DFT results

At the DFT-PBEsol level, BeZn₂Te₃ (112̄0) [P3m1, no. 156] (6.3 Å thick film) shows a surface formation energy of 0.37 J m⁻².
According to DFT (r2SCAN), the (100) surface of HfAg3 [P4/nmm] (4.8 Å film) has a surface formation energy of 1.45 J m⁻².
At the DFT (r2SCAN) level, alpha′-Ag₃In (311) [Pm3̄m, no. 221] (7.5 Å thick film) shows a surface formation energy of 0.90 J m⁻².
At the hybrid DFT (HSE06) level, TiTa₈ (100) [I4/mmm, no. 139] (19.6 Å thick film) (remark: doubtful: it includes the strain energy of another functional's geometry) shows a surface formation energy of 2.61 J m⁻².
According to DFT (r2SCAN), SrLa₇ (100) [Immm, no. 71] (7.4 Å thick film) has a surface formation energy of 0.74 J m⁻².
According to DFT-PBEsol, the (311) surface of ceria (CeO2) [Fm-3m] (9.8 Å film) has a surface formation energy of 1.57 J m⁻². As measured, CeO2 (Fm-3m) has a mean surface energy of 1.16 J/m² (surface enthalpy, anhydrous surface, averaged over facets, calorimetry on nanoparticles).
At the vdW-DF-C09 level, the (101) surface of Ag4CuZn5 [P4/mmm] (11.5 Å film) (remark: doubtful: it includes the strain energy of another functional's geometry) shows a surface formation energy of 1.80 J m⁻².
At the r2SCAN+SOC level, the (11-20) surface of TaW2MoN4 [P-6m2] (4.3 Å film) (remark: doubtful: it includes the strain energy of another functional's geometry) shows a surface formation energy of 2.70 J m⁻².
According to mBEEF, the (001) surface of Pt2Pd4In [C2/m] (12.5 Å film) (remark: doubtful: it includes the strain energy of another functional's geometry) has a surface formation energy of 1.93 J m⁻².
At the DFT (r2SCAN) level, HfTaAg (001) [P4/nmm, no. 129] (9.6 Å thick film) shows a surface formation energy of 3.48 J m⁻².
At the r2SCAN+rVV10 level, the (001) surface of VSi2O6 [C2/c] (7.5 Å film) (remark: doubtful: it includes the strain energy of another functional's geometry) shows a surface formation energy of 1.88 J m⁻².
According to DFT (r2SCAN), IrBi₂ (110) [C2/m, no. 12] (7.8 Å thick film) (remark: doubtful: it includes the strain energy of another functional's geometry) has a surface formation energy of 0.86 J m⁻².
According to DFT (r2SCAN), YRh₂GaSi (100) [P4/nmm, no. 129] (4.1 Å thick film) has a surface formation energy of 1.57 J m⁻².
According to r2SCAN+SOC, Ge₆SiC (112̄0) [R3m, no. 160] (9.5 Å thick film) (remark: doubtful: it includes the strain energy of another functional's geometry) has a surface formation energy of 0.87 J m⁻².
According to DFT-PBEsol, the (010) surface of La2ScTiO6 [P21/c] (5.7 Å film) has a surface formation energy of 1.11 J m⁻².
According to HSE12s, Sc₂RuCo (110) [Fm3̄m, no. 225] (6.6 Å thick film) (remark: doubtful: it includes the strain energy of another functional's geometry) has a surface formation energy of 2.23 J m⁻².
According to DFT-PBEsol, CaPt₂ (101̄0) [P6₃/mmc, no. 194] (4.6 Å thick film) has a surface formation energy of 1.45 J m⁻².
According to EAM (force field), TiTa₂Mo₆ (101̄0) [P3̄1m, no. 162] (13.3 Å thick film) has a surface formation energy of 2.29 J m⁻².
According to r2SCAN+rVV10, Ag₂GaBO₄ (100) [I4̄, no. 82] (9.7 Å thick film) has a surface formation energy of 1.50 J m⁻².
At the hybrid DFT (HSE06) level, Sc₆Ru₅Ge (001) [Immm, no. 71] (20.2 Å thick film) (remark: doubtful: it includes the strain energy of another functional's geometry) shows a surface formation energy of 2.37 J m⁻².
At the r2SCAN+rVV10 level, Hf₃PdNi₂Al₃ (101̄0) [P6̄2m, no. 189] (18.0 Å thick film) (remark: doubtful: it includes the strain energy of another functional's geometry) shows a surface formation energy of 2.61 J m⁻².
At the DFT-PBEsol level, the (110) surface of MgRhCoSi [F-43m] (6.2 Å film) shows a surface formation energy of 1.65 J m⁻².
At the PET-OMat-S (machine-learned potential) level, the (11-20) surface of Mn3Co3Si2 [R3m] (9.8 Å film) shows a surface formation energy of 2.16 J m⁻².
According to r2SCAN+SOC, the (100) surface of Zn2In3 [P4/mbm] (10.8 Å film) has a surface formation energy of 0.52 J m⁻².